First-principles data

According to SCAN, a neutral Na interstitial in NaY3SiS7 [P63] (24-atom cell, from the pure elements) (remark: doubtful: it includes the strain energy of another functional's geometry) has a defect formation energy of 1.8 eV.
According to r2SCAN+SOC, a neutral missing zinc atom (v$_\text{Zn}$) in Zr$_3$IrRhAuZn$_3$ [P3, trigonal] (supercell size: 27 atoms, reference: pure elements) (remark: doubtful: it includes the strain energy of another functional's geometry) has a defect formation energy of 1.7 eV.
At the PET-OMAD-S (machine-learned potential) level, a neutral missing tellurium atom (v$_\text{Te}$) (site 4 of 6) in Cd$_4$HgZnTe$_6$ [Cm, monoclinic] (supercell size: 36 atoms, reference: pure elements) shows a defect formation energy of 1.8 eV.
At the SevenNet-0 (machine-learned potential) level, a neutral Zr vacancy (13-fold site) in Zr4RuPd [P4/mmm] (24-atom cell, from the pure elements) shows a defect formation energy of 2.5 eV.
At the GGA-PBEsol level, a neutral tin-on-platinum antisite (Sn$_\text{Pt}$) (next to 4 Pd and 8 Pt) in Pt$_6$PdSn [P4/mmm, tetragonal] (supercell size: 32 atoms, reference: pure elements) (remark: doubtful) shows a defect formation energy of -1.2 eV.
At the r²SCAN level, a neutral missing oxygen atom (v$_\text{O}$) (site 3 of 3) in Rb$_4$K$_2$Fe$_2$O$_5$ [Cm, monoclinic] (supercell size: 26 atoms, reference: pure elements) (remark: doubtful) shows a defect formation energy of 5.1 eV.
According to r2SCAN+SOC, a neutral missing platinum atom (v$_\text{Pt}$) (next to 6 Al, 2 Mo, 2 Nb and 2 Pt) in NbMoPt$_2$Al$_4$ [Pmm2, orthorhombic] (supercell size: 32 atoms, reference: pure elements) (remark: doubtful: it includes the strain energy of another functional's geometry) has a defect formation energy of 1.6 eV.
At the r²SCAN level, a neutral magnesium-on-selenium antisite (Mg$_\text{Se}$) (5-fold site) in Ba$_3$MgLa$_3$Se$_8$ [R$\bar{3}$m, rhombohedral] (supercell size: 30 atoms, reference: pure elements) shows a defect formation energy of 5.9 eV.
At the optB86b-vdW level, a neutral arsenic-on-aluminum antisite (As$_\text{Al}$) (site 5 of 5) in ordered AlAs$_{0.6}$Sb$_{0.4}$ [R3m, rhombohedral] (supercell size: 40 atoms, reference: pure elements) (remark: doubtful: it includes the strain energy of another functional's geometry) shows a defect formation energy of 1.9 eV.
According to GGA-PBEsol, a neutral missing aluminum atom (v$_\text{Al}$) (next to 4 Al and 12 Mn) in HfMn$_8$Al$_3$ [P3m1, trigonal] (supercell size: 36 atoms, reference: pure elements) (remark: doubtful) has a defect formation energy of 3.7 eV.
At the r2SCAN+rVV10 level, a neutral O vacancy (site 1 of 3) in NaMnSi2O6 [C2/c] (40-atom cell, from the pure elements) shows a defect formation energy of 5.6 eV.
At the HSE level, neutral hydrogen at an interstitial site (H$_\text{i}$) in Ba$_3$ZrCr$_2$O$_9$ [P$\bar{3}$m1, trigonal] (supercell size: 30 atoms, reference: pure elements) (remark: doubtful: it includes the strain energy of another functional's geometry) shows a defect formation energy of 2.6 eV.
According to SevenNet-0 (machine-learned potential), a neutral missing yttrium atom (v$_\text{Y}$) (12-fold site) in Y$_6$RuGa$_2$ [P31m, trigonal] (supercell size: 27 atoms, reference: pure elements) (remark: doubtful: it relaxed to a cell whose proportions differ from the given one's by over 8%) has a defect formation energy of 1.5 eV.
At the rMS-RPBEl level, a neutral Cd-on-Te antisite (site 2 of 7) in Cd6HgTe7 [R3m] (42-atom cell, from the pure elements) (remark: doubtful: it includes the strain energy of another functional's geometry) shows a defect formation energy of 2.9 eV.
According to HSE, a neutral platinum-on-antimony antisite (Pt$_\text{Sb}$) (site 2 of 3) in Sr$_2$PtNi$_3$Sb$_4$ [P$\bar{4}$m2, tetragonal] (supercell size: 30 atoms, reference: pure elements) (remark: doubtful: it includes the strain energy of another functional's geometry) has a defect formation energy of 0.4 eV.
According to GGA-PBEsol, neutral hydrogen at an interstitial site (H$_\text{i}$) in Ca$_2$MnGe$_2$ [C2/m, monoclinic] (supercell size: 30 atoms, reference: pure elements) has a defect formation energy of -0.6 eV.
At the rev-vdW-DF2 level, a neutral V vacancy (site 3 of 3) in HfV3Al2C2 [P3m1] (32-atom cell, from the pure elements) (remark: doubtful: it includes the strain energy of another functional's geometry) shows a defect formation energy of 3.8 eV.
According to PET-OMat-S (machine-learned potential), a neutral Zr-on-Al antisite in ScZrTiAl [P4/nmm] (32-atom cell, from the pure elements) has a defect formation energy of 1.5 eV.
According to r²SCAN, a neutral zirconium-on-niobium antisite (Zr$_\text{Nb}$) in Zr$_2$TiNbN$_4$ [P$\bar{6}$m2, hexagonal] (supercell size: 72 atoms, reference: pure elements) has a defect formation energy of -1.2 eV.
At the vdW-DF2 level, a neutral missing antimony atom (v$_\text{Sb}$) in Na$_3$Mn$_2$SbO$_6$ [C2/m, monoclinic] (supercell size: 48 atoms, reference: pure elements) (remark: doubtful: it includes the strain energy of another functional's geometry) shows a defect formation energy of -1.0 eV.
At the WC level, a neutral missing indium atom (v$_\text{In}$) in ordered InP$_{0.5}$As$_{0.5}$ [P3m1, trigonal] (supercell size: 36 atoms, reference: pure elements) (remark: doubtful: it includes the strain energy of another functional's geometry) shows a defect formation energy of 1.5 eV.
At the r2SCAN+D3(BJ) level, neutral oxygen at an interstitial site (O$_\text{i}$) in V$_6$RhCu [Pm$\bar{3}$, cubic] (supercell size: 32 atoms, reference: pure elements) (remark: doubtful: it includes the strain energy of another functional's geometry) shows a defect formation energy of -1.8 eV.
According to GGA-PBEsol, a neutral Ge vacancy (6-fold site) in ZrTiGe2O8 [Cm] (36-atom cell, from the pure elements) has a defect formation energy of 11.2 eV.
At the GGA-PBEsol level, a neutral Ga vacancy in NbGaF6 [R-3] (32-atom cell, from the pure elements) shows a defect formation energy of 2.7 eV.
According to HSE, a neutral Si vacancy in CaFe2Si2 [I4/mmm] (25-atom cell, from the pure elements) (remark: doubtful: it includes the strain energy of another functional's geometry) has a defect formation energy of 1.5 eV.
At the r2SCAN+rVV10 level, a neutral gold-on-aluminum antisite (Au$_\text{Al}$) (site 1 of 4) in CaAu$_4$Al$_8$Si [P4mm, tetragonal] (supercell size: 28 atoms, reference: pure elements) shows a defect formation energy of 0.0 eV.
At the HSE level, a neutral missing selenium atom (v$_\text{Se}$) (site 4 of 7) in BaAl$_4$Se$_7$ [Pc, monoclinic] (supercell size: 24 atoms, reference: pure elements) shows a defect formation energy of 3.0 eV.
At the rev-vdW-DF2 level, a neutral Mo vacancy (site 3 of 3) in TiMo3Se2Te6 [P3m1] (36-atom cell, from the pure elements) shows a defect formation energy of 3.2 eV.
At the HSE level, a neutral indium interstitial (In$_\text{i}$) in SrMg$_6$In$_6$ [C2/m, monoclinic] (supercell size: 26 atoms, reference: pure elements) (remark: doubtful: it includes the strain energy of another functional's geometry) shows a defect formation energy of 0.9 eV.
According to r2SCAN+rVV10, a neutral missing zinc atom (v$_\text{Zn}$) (site 2 of 3) in Mg$_2$Zn$_5$Te$_7$ [Imm2, orthorhombic] (supercell size: 28 atoms, reference: pure elements) (remark: doubtful: it includes the strain energy of another functional's geometry) has a defect formation energy of 2.8 eV.
At the HSE level, a neutral missing gallium atom (v$_\text{Ga}$) (site 3 of 3) in Ga$_3$Al$_3$AsSb$_5$ [Pm, monoclinic] (supercell size: 24 atoms, reference: pure elements) (remark: doubtful: it includes the strain energy of another functional's geometry) shows a defect formation energy of 3.0 eV.
At the LDA level, a neutral missing arsenic atom (v$_\text{As}$) (site 3 of 4) in ordered AlP$_{0.375}$As$_{0.5}$Sb$_{0.125}$ [Pm, monoclinic] (supercell size: 64 atoms, reference: pure elements) (remark: doubtful: it includes the strain energy of another functional's geometry) shows a defect formation energy of 3.9 eV.